Computed values

MACE-MPA-0 (machine-learned potential) predicts that C2SiZr (space group No. 156) has a formation energy from the elements of 0.02 eV atom⁻¹.
WC gives Al2GaNb (space group No. 119) a mean density of states in a window of roughly ±0.4 eV centred on EF of 0.172 states/eV per atom.